Calculated properties

| compound | case | method | remark | result |
|---|---|---|---|---|
| polar orthorhombic (Pca21) ZrO2 with Sc on 3.12% of the cation sites and V on 3.12% of the cation sites | stress-free, one quasi-random Zr30ScVO64 cell | r²SCAN | - | orientationally averaged static dielectric constant, clamped cell 28.2; κ along the long axis a (static, fixed strain) 23.3; constant-strain static dielectric constant, b-axis component 30.5; static dielectric tensor component ε33 at fixed strain, with 3 along the polar axis c 30.6 |
| O vacancy near the amorphous SiO₂/amorphous InGaZnO₄ interface (model 2) | 1.8 Å into the amorphous SiO2 from interface 1, total charge 0, reaction: Si-Si + HCl → Si-Cl + H-Si | HISS | one path at one site in one model; may include a change elsewhere in the stack; not checked against measurements | initial-state energy relative to the isolated neutral site and gas-phase HCl 1.01 eV; transition-state energy relative to the isolated neutral site and gas-phase HCl 1.47 eV; EFS − E(site⁰) − E(HCl, gas) -2.55 eV |